Computed values

Crystal & Case & Functional & Remark & Result \\
\hline
a-TiO$_{2}$ slab with 4.1 surface OH per nm² & reaction [C6H6N]* + TiCl4 → Cl* + [C6H6N]TiCl3 at a full inhibitor layer of aniline (bound by aniline + OH* → C6H6N* + H2O; 2.7 per nm²), less one molecule per cell,, 10 Pa gas pressure, 1.46 nm² cell & transition-state theory on optB88-vdW//r2SCAN+rVV10 & not checked against measurements; from a constrained structure, not a true saddle; one patch of a glass that a learned potential made; the products lie above the transition state; with estimated vibrations & log10 of the surface reaction rate constant relative to the adsorbed state, k in s⁻¹, T = 250 °C 2.1 \\
a-Si$_{3}$N$_{4}$ with 4.3 NH$_{2}$/nm² and 4.3 NH/nm² & reaction CF3C2H4SH → C3H4F3S* + H* (by S-H scission, opening one of the surface's Si-N bonds), 10 Pa gas pressure, 1.16 nm² cell & transition-state theory on HSE06-D3(BJ)//r2SCAN+rVV10 & r2SCAN+rVV10 missed its lab check on sticking probabilities; its edge-sharing tetrahedra may be unusually reactive; one patch of a glass that a learned potential made; the slab has a lower form; with estimated vibrations & log10 of the surface reaction rate constant relative to the adsorbed state, k in s⁻¹, T = 250 °C 4.2 \\
methylated amorphous SiO2 (a model of SiOCH), with 2.8 Si-CH3 and 1.4 OH per nm² & reaction O-H* + MoOF4 → O-MoF4(OH)*, 1.45 nm² cell, gas at 10 Pa & transition-state theory on optB88-vdW//r2SCAN+rVV10 & r2SCAN+rVV10 missed its lab check on sticking probabilities; a higher saddle may lie on the way; an unconfirmed saddle; one patch of a glass that a learned potential made; the slab may have a lower form; with estimated vibrations & log10 of the surface reaction rate constant relative to the adsorbed state, k in s⁻¹, T = 250 °C -0.3 \\
bare Ru(0001) & reaction Ta(NtBu)(NMe2)3 → Ta(NtBu)(NMe2)2* + NMe2* (Ta(NtBu)(NMe2)3 = (tert-butylimido)tris(dimethylamido)tantalum) at a full inhibitor layer of (dimethylamino)trimethylsilane (bound by SiMe3(NMe2) → SiC5H14N* + ½ H2; 1.9 per nm²), 1.57 nm² cell, gas at 10 Pa & transition-state theory on rev-vdW-DF2//r2SCAN+rVV10 & not checked against measurements; from a constrained structure, not a true saddle; the inhibitors move aside, over an unknown barrier; with estimated vibrations & log10 of the surface reaction rate constant relative to the adsorbed state, k in s⁻¹, T = 250 °C -8.3 \\
a-HfO$_{2}$ slab with 6.7 surface OH per nm² & reaction [C2H3O2]* + HfCp2Cl2 → Cl* + [C2H3O2]Hf(C5H5)2Cl* (HfCp2Cl2 = dichlorobis(cyclopentadienyl)hafnium) at a full inhibitor layer of acetic acid (bound by AcOH + OH* → C2H3O2* + H2O; 6.7 per nm²), less one molecule per cell,, 10 Pa gas pressure, 1.19 nm² cell & transition-state theory on optB88-vdW//r2SCAN+rVV10 & not checked against measurements; an unconfirmed saddle; one patch of a glass that a learned potential made; with estimated vibrations & log10 of the surface reaction rate constant relative to the adsorbed state, k in s⁻¹, T = 250 °C 1.1 \\
amorphous WO$_{3}$ with 4.1 OH/nm² (model of the native oxide on W) & reaction [C2H3O2]* + MoO2Cl2 → Cl* + [C2H3O2]MoO2Cl at a full inhibitor layer of acetic acid (bound by AcOH + OH* → C2H3O2* + H2O; 3.4 per nm²), less one molecule per cell,, 10 Pa gas pressure, 1.46 nm² cell & transition-state theory on optB88-vdW//r2SCAN+rVV10 & not checked against measurements; from a constrained structure, not a true saddle; one patch of a glass that a learned potential made; with estimated vibrations & log10 of the surface reaction rate constant relative to the adsorbed state, k in s⁻¹, T = 400 °C -2.2 \\
a-Al$_{2}$O$_{3}$ slab with 7.2 surface OH per nm² & reaction O-H* + Mo(MeCp)(CO)2(NO) → O-Mo(CO)2(NO)* + MeCpH (Mo(MeCp)(CO)2(NO) = dicarbonyl(methylcyclopentadienyl)(nitrosyl)molybdenum) at a full inhibitor layer of acetic acid (bound by AcOH + OH* → C2H3O2* + H2O; 5.4 per nm²), less one molecule per cell,, 10 Pa gas pressure, 1.11 nm² cell & transition-state theory on optB88-vdW//r2SCAN+rVV10 & not checked against measurements; a higher saddle may lie on the way; an unconfirmed saddle; one patch of a glass that a learned potential made; the reference layer relaxed to a lower form; the slab has a lower form; with estimated vibrations & log10 of the surface reaction rate constant relative to the adsorbed state, k in s⁻¹, T = 250 °C -15.0 \\
a-Ta$_{2}$O$_{5}$ slab with 4.7 surface OH per nm² & reaction O-H* + Ru(tmm)(CO)3 → O-Ru(CO)3(tmm·H)* (Ru(tmm)(CO)3 = tricarbonyl(trimethylenemethane)ruthenium) at a full inhibitor layer of (dimethylamino)trimethylsilane (bound by SiMe3(NMe2) + H* → SiC3H9* + C2H7N; 3.9 per nm²), less one molecule per cell,, 10 Pa gas pressure, 1.27 nm² cell & transition-state theory on rev-vdW-DF2//r2SCAN+rVV10 & not checked against measurements; one patch of a glass that a learned potential made; the slab has a lower form; with estimated vibrations & log10 of the surface reaction rate constant relative to the adsorbed state, k in s⁻¹, T = 250 °C -5.0 \\
clean copper (111) surface & reaction Hf(NMe2)4 → C8H23HfN4* + H* (by C-H scission; Hf(NMe2)4 = tetrakis(dimethylamido)hafnium) at a full inhibitor layer of 1-octanethiol (bound by OctSH → C8H17S* + ½ H2; 6.1 per nm²), 10 Pa gas pressure, 1.48 nm² cell & transition-state theory on rev-vdW-DF2//r2SCAN+rVV10 & not checked against measurements; a structure isn't fully relaxed; a surface atom is drawn up, over an unknown barrier; from a constrained structure, not a true saddle; its electronic state is in doubt; with estimated vibrations & log10 of the surface reaction rate constant relative to the adsorbed state, k in s⁻¹, T = 250 °C -32.6 \\
bare (100) face of TiN & reaction Mo(cht)(CO)3 → C10H7MoO3* + H* (by C-H scission, on the surface's metal atoms; Mo(cht)(CO)3 = tricarbonyl(cycloheptatriene)molybdenum) at a full inhibitor layer of butanethiol (bound by BuSH → C4H9S* + ½ H2; 5.6 per nm²), 10 Pa gas pressure, 1.78 nm² cell & transition-state theory on rev-vdW-DF2//r2SCAN+rVV10 & not checked against measurements; from a constrained structure, not a true saddle; its electronic state is in doubt; other bonds change too; the inhibitors move aside, over an unknown barrier; the reference layer relaxed to a lower form; with estimated vibrations & log10 of the surface reaction rate constant relative to the adsorbed state, k in s⁻¹, T = 250 °C -57.7 \\
bare C54-phase TiSi$_{2}$(001) & reaction Hf(NMe2)4 → C8H23HfN4* + H* (by C-H scission; Hf(NMe2)4 = tetrakis(dimethylamido)hafnium) at a full inhibitor layer of aniline (bound by aniline → C6H6N* + H*; 4.5 per nm²), less one molecule per cell,, 10 Pa gas pressure, 1.57 nm² cell & transition-state theory on optB88-vdW//r2SCAN+rVV10 & not checked against measurements; other bonds change too; the inhibitors move aside, over an unknown barrier; the slab has a lower form; with estimated vibrations & log10 of the surface reaction rate constant relative to the adsorbed state, k in s⁻¹, T = 250 °C -12.0 \\
native oxide of Co metal (wurtzite CoO(0001) model, 5.7 bridging OH groups per nm²) & reaction [C5H7O2]* + Hf(NMe2)4 → NMe2* + [C5H7O2]Hf(NMe2)3* (Hf(NMe2)4 = tetrakis(dimethylamido)hafnium) at a full inhibitor layer of acetylacetone (enol) (bound by Hacac + OH* → C5H7O2* + H2O; 2.8 per nm²), 10 Pa gas pressure, 1.40 nm² cell & transition-state theory on optB88-vdW//r2SCAN+rVV10 & not checked against measurements; a higher saddle may lie on the way; an unconfirmed saddle; other bonds change too; this method nearly closes the oxide's gap; with estimated vibrations & log10 of the surface reaction rate constant relative to the adsorbed state, k in s⁻¹, T = 250 °C -22.2 \\
bare W(110) & reaction Hf(MeCp)2Me(OMe) → Hf(MeCp)2(OMe)* + Me* (Hf(MeCp)2Me(OMe) = methoxo(methyl)bis(methylcyclopentadienyl)hafnium), 1.13 nm² cell, gas at 10 Pa & transition-state theory on rev-vdW-DF2//r2SCAN+rVV10 & this method missed its lab check on sticking probabilities; a lower path may exist; crowded by its periodic images; the adsorbed molecule has a nearly broken bond; the saddle may be that of another motion & log10 of the surface reaction rate constant relative to the adsorbed state, k in s⁻¹, T = 250 °C 12.3 \\
monoclinic ZrO$_{2}$($\bar{1}$11), hydroxylated (4.5 bridging OH per nm²) & reaction O-[C3H9Si]* + HfCl4 → O-HfCl3* + [C3H9Si]Cl at a full inhibitor layer of (dimethylamino)trimethylsilane (bound by SiMe3(NMe2) + H* → SiC3H9* + C2H7N; 3.0 per nm²), less one molecule per cell,, 10 Pa gas pressure, 1.33 nm² cell & transition-state theory on rev-vdW-DF2//r2SCAN+rVV10 & not checked against measurements; with estimated vibrations & log10 of the surface reaction rate constant relative to the adsorbed state, k in s⁻¹, T = 250 °C 1.4 \\
clean molybdenum (110) surface & reaction [C4H9S]* + Mo(NMe2)4 → NMe2* + [C4H9S]Mo(NMe2)3 (Mo(NMe2)4 = tetrakis(dimethylamido)molybdenum) at a full inhibitor layer of butanethiol (bound by BuSH → C4H9S* + ½ H2; 5.9 per nm²), less one molecule per cell,, 10 Pa gas pressure, 1.54 nm² cell & transition-state theory on rev-vdW-DF2//r2SCAN+rVV10 & not checked against measurements; from a constrained structure, not a true saddle; its electronic state is in doubt; with estimated vibrations & log10 of the surface reaction rate constant relative to the adsorbed state, k in s⁻¹, T = 250 °C -55.8 \\